Calculated properties

GGA-PBEsol gives FeIr4ZnGa2 (P4/mmm) a formation energy of -0.3 eV atom⁻¹. MS-B86bl predicts that cubic Cr4HfTi (F-43m) (superlattice period 1 + 1) has a formation energy of 0.0 eV atom⁻¹. PET-OMat-S (machine-learned potential) predicts that tetragonal CMgZn (P4/mmm) (superlattice period 4 + 4) has a formation energy of 0.5 eV atom⁻¹. PET-OMat-S (machine-learned potential) gives tetragonal Fe4KRbSe4 (P4/mmm) (superlattice period 1 + 1) a formation energy of -0.5 eV atom⁻¹.